First-principles data

1. α-cristobalite SiO2(101) with single silanols (one OH per surface Si) at 4.9 per nm², reaction O-SiMe2(NMe2)* + N2O → O-SiMe(NMe2)(OMe)* + N2 (oxidant's insertion; following O-H* + SiMe2(NMe2)2 → O-SiMe2(NMe2)* + HNMe2; the grafted Si is bonded to one O of the surface), cell cross-section 1.63 nm² parallel to the surface: transition-state theory on ωB97M-V//r²SCAN+rVV10 with a CCSD(T) cluster correction (remark: not checked against measurements) log k (base 10, s⁻¹) referenced to the adsorbed state, T = 300 °C -11.6, log k (base 10, s⁻¹) referenced to the adsorbed state, T = 400 °C -8.0
2. Si(100)(2×1)-H, one H atop each dimer atom, etch step (*Si)SiCl3 → *SiCl + SiCl2(g) (SiCl2 leaving; once the site has reacted with 2 HCl), simulation cell with a 1.18 nm² cross-section parallel to the surface: transition-state theory on ωB97M-V//r²SCAN+rVV10 with a CCSD(T) cluster correction (remark: r2SCAN+rVV10 missed its lab check on barriers; the products lie above the transition state) log10 k for crossing the barrier at 25 °C (k in s⁻¹) -16.5, log10 k for crossing the barrier at 250 °C (k in s⁻¹) -3.6, log10 k for crossing the barrier at 600 °C (k in s⁻¹) 3.3
3. Si0.5Ge0.5(100), with OH on each dimer's Si and H on its Ge, on alternate sides of the row, etch step (*Ge)(*GeH)(*Si)Si(OH) + HF(g) + H2O(g) → (*Ge)(*GeH)SiF(OH) + *SiH + H2O(g) (HF breaking the Si-Si back bond, with H2O as the proton's relay), at the Si that starts bonded to O at 1.66, Si at 2.36, Ge at 2.40 and Ge at 2.47 Å, whose 2.36 Å bond breaks, 1.22 nm² cell: transition-state theory on RPBE//r²SCAN+rVV10 (remark: r2SCAN+rVV10 missed its lab check on barriers; one random arrangement of the alloy; other bonds change too) decadic logarithm of the barrier-crossing rate constant in s⁻¹ from the adsorbed state at 25 °C -16.1, decadic logarithm of the barrier-crossing rate constant in s⁻¹ from the adsorbed state at 250 °C -4.0, decadic logarithm of the barrier-crossing rate constant in s⁻¹ from the adsorbed state at 600 °C 2.5
4. AlN(10-10) at zero adsorbate coverage, etch step *NH2 + *NH → *N + NH3(g) (NH3 forming from NH2 and a neighbouring NH; once the site has reacted with 3 HCl), simulation cell with a 0.93 nm² cross-section parallel to the surface: transition-state theory on rev-vdW-DF2//r²SCAN+rVV10 (remark: not checked against measurements; the initial surface may have a lower form; the products lie above the transition state) log10 k for crossing the barrier at 25 °C (k in s⁻¹) -34.2, log10 k for crossing the barrier at 250 °C (k in s⁻¹) -13.6, log10 k for crossing the barrier at 600 °C (k in s⁻¹) -2.6
5. bare Ru(0001), reaction Cl* + H* → HCl (ligand's removal by adsorbed hydrogen; following HCl → Cl* + H*), 1.01 nm² cell: transition-state theory on r²SCAN+rVV10 (remark: not checked against measurements; the products lie above the transition state) log10 k (k in s⁻¹) at 100 °C -14.8, log10 k (k in s⁻¹) at 200 °C -8.6, log10 k (k in s⁻¹) at 300 °C -4.5, log10 k (k in s⁻¹) at 400 °C -1.6
6. β-Si3N4(0001) with 6.0 NH2 and 6.0 NH per nm², reaction N-H* + SiMe3(NHSiMe3) → N-SiMe3* + SiMe3(NH2) (first ligand exchange), 1.50 nm² cell: transition-state theory on ωB97M-V//r²SCAN+rVV10 (remark: r2SCAN+rVV10 missed its lab check on barriers) log k (base 10, s⁻¹) referenced to the adsorbed state, T = 100 °C -17.1, log k (base 10, s⁻¹) referenced to the adsorbed state, T = 200 °C -11.1, log k (base 10, s⁻¹) referenced to the adsorbed state, T = 300 °C -7.2, log k (base 10, s⁻¹) referenced to the adsorbed state, T = 400 °C -4.5
7. 4H-SiC(0001) surface with each topmost Si atom terminated by one H atom, etch step (*C)3SiH + H2O(g) + H2O(g) → (*C)3Si(OH) + H2(g) + H2O(g) (H2O replacing H, with a second H2O as the proton's relay), computational cell spanning 0.98 nm² in the surface plane: transition-state theory on r²SCAN+rVV10 (remark: this method missed its lab check on barriers; on the hexagonally stacked one of this polytype's two terraces) decadic logarithm of the barrier-crossing rate constant in s⁻¹ from the adsorbed state at 25 °C -10.3, decadic logarithm of the barrier-crossing rate constant in s⁻¹ from the adsorbed state at 250 °C -2.4, decadic logarithm of the barrier-crossing rate constant in s⁻¹ from the adsorbed state at 600 °C 1.7
8. a-Al2O3 with an areal fluorine density of 7.2×10¹⁴ cm⁻², ligand transfer F* + AlCl(CH3)2 → CH3* + AlFCl(CH3), which hands CH3 to a top Al atom (originally bonded to 2 O and 2 F), simulation cell with a 1.11 nm² cross-section parallel to the surface: transition-state theory on rev-vdW-DF2//r²SCAN+rVV10 (remark: r2SCAN+rVV10 missed its lab check on barriers; a higher saddle may lie on the way; one patch of a glass that a learned potential made; the products lie above the transition state; the surface is metastable, as it has a lower form) common logarithm of the elementary-step rate constant in s⁻¹ at 150 °C, referenced to the adsorbed state 1.5, common logarithm of the elementary-step rate constant in s⁻¹ at 250 °C, referenced to the adsorbed state 3.6, common logarithm of the elementary-step rate constant in s⁻¹ at 350 °C, referenced to the adsorbed state 5.0
9. adsorbate-free Si(001)-(2×1), reaction AsH3(g) → AsH2* + H* (dissociative adsorption; AsH2 goes to the Ga atom and H to the Si atom) at the two atoms of one dimer (bare Si and bare Ga), cell cross-section 2.36 nm² parallel to the surface: transition-state theory on r²SCAN+rVV10 (remark: this method missed its lab check on barriers; a lower path may exist; the adsorbed state is at another site) log k (base 10, s⁻¹) referenced to the adsorbed state, T = 400 °C 6.6, log k (base 10, s⁻¹) referenced to the adsorbed state, T = 600 °C 8.1, log k (base 10, s⁻¹) referenced to the adsorbed state, T = 800 °C 9.1, log k (base 10, s⁻¹) referenced to the adsorbed state, T = 1000 °C 9.7
10. hydrogen-terminated Si(001)-2×1 surface with one antimony atom just beneath the reaction site, reaction H* + H* → H2(g) (recombinative desorption) at the two atoms of one dimer (Si-H and Si-H), cell cross-section 2.36 nm² parallel to the surface: transition-state theory on HSE06-D3(BJ)//r²SCAN+rVV10 (remark: r2SCAN+rVV10 missed its lab check on barriers; its electronic state is in doubt) log10 k (k in s⁻¹) at 400 °C -1.9, log10 k (k in s⁻¹) at 600 °C 1.7, log10 k (k in s⁻¹) at 800 °C 4.0, log10 k (k in s⁻¹) at 1000 °C 5.6
11. otherwise H-covered 2×1 Ge(001) under an in-plane strain of −1.5%, reaction Cl* + H* → HCl(g) (recombinative desorption) with one atom from each of two neighbouring top atoms that aren't dimerised (GeH-Cl and GeH-H), cell cross-section 2.48 nm² parallel to the surface: transition-state theory on HSE06-D3(BJ)//r²SCAN+rVV10 (remark: r2SCAN+rVV10 missed its lab check on barriers; a lower path may exist) log10 k (k in s⁻¹) at 300 °C -3.6, log10 k (k in s⁻¹) at 400 °C -1.1, log10 k (k in s⁻¹) at 500 °C 0.8
12. bare AlN(11-20) surface, reaction Si (adatom) + Al (top layer) → Si (top layer) + Al (adatom) (an adatom's exchange into the top layer), cell cross-section 1.07 nm² parallel to the surface: transition-state theory on rev-vdW-DF2//r²SCAN+rVV10 (remark: not checked against measurements; its electronic state is in doubt) log10 k (k in s⁻¹) at 1100 °C 7.3, log10 k (k in s⁻¹) at 1350 °C 8.3, log10 k (k in s⁻¹) at 1600 °C 8.9
13. clean Si(001)-2×1, with its top layer of As, reaction Sb (adatom) + As (top layer) → Sb (top layer) + As (adatom) (an adatom's exchange into the top layer), 2.36 nm² cell: transition-state theory on HSE06-D3(BJ)//r²SCAN+rVV10 (remark: not checked against measurements; a lower path may exist; its electronic state is in doubt) log10 k (k in s⁻¹) at 400 °C 0.9, log10 k (k in s⁻¹) at 600 °C 3.7, log10 k (k in s⁻¹) at 800 °C 5.4, log10 k (k in s⁻¹) at 1000 °C 6.6
14. Nb(110) with 0.8×10¹⁴ Cl/cm² on its terrace, etch step *NbCl3 + *Cl → NbCl4(g) (the Nb is an adatom, and takes Cl from the terrace), simulation cell with a 1.23 nm² cross-section parallel to the surface: transition-state theory on rev-vdW-DF2//r²SCAN+rVV10 (remark: not checked against measurements; a higher saddle may lie on the way; the products lie above the transition state) log10 k for crossing the barrier at 25 °C (k in s⁻¹) 6.0, log10 k for crossing the barrier at 250 °C (k in s⁻¹) 8.8, log10 k for crossing the barrier at 600 °C (k in s⁻¹) 10.2
15. otherwise clean Si0.75Ge0.25(001)-(2×1) coherently strained to Si (−1.0% strain), reaction H* + H* → H2(g) (recombinative desorption) at the two atoms of one dimer (Si-H and Ge-H), cell cross-section 2.36 nm² parallel to the surface: transition-state theory on RPBE//r²SCAN+rVV10 (remark: r2SCAN+rVV10 missed its lab check on barriers; a higher saddle may lie on the way; one random arrangement of the alloy; other bonds change too; the surface rearranged as it relaxed) log10 k (k in s⁻¹) at 400 °C 0.5, log10 k (k in s⁻¹) at 600 °C 3.5, log10 k (k in s⁻¹) at 800 °C 5.4, log10 k (k in s⁻¹) at 1000 °C 6.7
16. N-adatom 2×2 surface of GaN(0001), covered with H, reaction CH3(g) + H* → CH4(g) (abstraction by a radical) at a surface N adatom, cell cross-section 1.05 nm² parallel to the surface: transition-state theory on RPBE//r²SCAN+rVV10 (remark: r2SCAN+rVV10 missed its lab check on barriers; a higher saddle may lie on the way; an electron probably moves on adsorption; the barrier may be largely the molecule's release from another site; the surface has already gained unpaired spins) log k (base 10, s⁻¹) referenced to the adsorbed state, T = 700 °C 9.9, log k (base 10, s⁻¹) referenced to the adsorbed state, T = 900 °C 10.6